Simulation summary

MgCdZn2As4 [P21]
functional: HSE06, on the structure from r2SCAN
high-frequency dielectric constant (HSE06): 14.05

1T'''-molybdenum disulphide
functional: HSE06, on the structure from r2SCAN+rVV10
high-frequency dielectric constant (HSE06): 16.17
experiment: MoS2 (2H, P63/mmc): electronic permittivity 15.2 (in the basal plane, 298 K, Lorentz oscillator reflectance fit)